Calculated properties

La3Pt3In2Ga [Amm2, no. 38]
functional: DFT (r2SCAN)
average bond length from Ga to its 12 closest atoms: 3.147 Å